First-principles data

At the GGA-PBEsol level, P_C in C₂TaTi₃ (space group P6₃/mmc) (1/16 substitution) shows a substitution energy of 1.19 eV.
At the r²SCAN level, Bi substituting for Hf (13-fold site) in Hf3Te2 (space group I4/mmm) (1 in 15) (remark: doubtful: it includes the strain energy of another functional's geometry) shows a substitution energy of 1.46 eV.